H interstitial in an amorphous Ga-Zn mixed oxide (Ga:Zn = 2:1 by moles of metal), 168-atom supercell, sample 2 / r2SCAN + transition-state theory (remark: a learned potential made the glass; the activation energy is too high, to judge by measurements) / base-10 logarithm of the defect diffusivity in cm²/s at 100 °C in the +1 charge state: -16.3 / base-10 logarithm of the defect diffusivity in cm²/s at 200 °C in the +1 charge state: -13.2 / base-10 logarithm of the defect diffusivity in cm²/s at 300 °C in the +1 charge state: -11.2 / base-10 logarithm of the defect diffusivity in cm²/s at 400 °C in the +1 charge state: -9.8